Within HISS, a Cu-for-Co substitution (Cu_Co) in La3CoSn (space group Pm-3m) (site fraction 1/8) is found to have a DOS within ~0.4 eV of EF of 0.454 states/eV per atom.
Within WC, a Bi-for-Ag substitution (Bi_Ag) in PtAg3 (space group Pm-3m) (site fraction 1/24) is found to have a DOS within ~0.4 eV of EF of 0.282 states/eV per atom.